Calculations on rhombohedral C₅N₄ (No. 161) (+1% biaxial strain in the (11-20) plane) with PBEsol+D3(BJ) (remark: doubtful) yield a directionally averaged hole effective mass (harmonic mean) of 3.426 m₀.
With N12, we obtain for rhombohedral Al₂In₃P₃As₂ (No. 160) (-3.6% biaxial strain in the (0001) plane) a directionally averaged hole effective mass (harmonic mean) of 0.200 m₀.
With PBEsol, we obtain for trigonal TlNO₂ (No. 152) (-1.2% biaxial strain in the (0001) plane) a directionally averaged hole effective mass (harmonic mean) of 1.267 m₀, a strain energy per atom of 0.958 meV/atom and an average in-plane normal stress (+ tensile, − compressive) of -0.573 GPa.
Calculations on In3Y4BN8 (P3m1) (at 5 GPa) with HLE17 (remark: doubtful) yield a directionally averaged hole effective mass (harmonic mean) of 0.401 m₀.
With BEEF-vdW, we obtain for rhombohedral PtGa₂SrO₆ (No. 148) a directionally averaged hole effective mass (harmonic mean) of 2.437 m₀ and a median photon energy of the optical transitions of 6.183 eV.
With PBEsol+D3(BJ), we obtain for monoclinic C₆H₉BrN₂Se₂ (No. 15) (on the lattice of C6H9BrN2S2) (remark: doubtful) a directionally averaged hole effective mass (harmonic mean) of 2.662 m₀.
Calculations on Ba2SnSe2S2 (P21/m) with GLLB-SC (remark: doubtful) yield a directionally averaged hole effective mass (harmonic mean) of 0.550 m₀.
With r2SCAN, we obtain for C5FeSe5 (C2/c) (+2% biaxial strain in the (100) plane) a directionally averaged hole effective mass (harmonic mean) of 1.216 m₀.